DFT results

Calculations on LuIn3 (Pm-3m) with r²SCAN yield a Fermi-surface average of v<sub>F</sub> of 8.307 10⁵ m/s, a modulus of rigidity (Hill average) of 27.67 GPa, a VRH-averaged elastic modulus E of 72.28 GPa, an elastic stiffness constant C<sub>11</sub> of 98.35 GPa, an elastic stiffness constant C<sub>12</sub> of 44.05 GPa and an elastic stiffness constant C<sub>44</sub> of 28.02 GPa.

Calculations on CoO<sub>2</sub>Pt (R-3m, no. 166) (-2.25% biaxial strain in the (0001) plane, other dimensions held) with GGA-PBE yield a Fermi-surface average of v<sub>F</sub> of 5.680 10⁵ m/s and an average in-plane stress (tensile positive) of -12.38 GPa.